Within HISS, a regular Si-Si bond with added H near the SiO2/Si(001) interface (model 3) (1.6 Å into the Si from interface 1) (remark: one site in one model; the passivant doesn't stay bonded at the defect; the defect moves or rebonds away from this site; not checked against measurements) is found to have a passivation reaction energy (negative if exothermic) exchanging atoms with H2 molecules (Fermi level at mid-gap of Si) of 0.39 eV.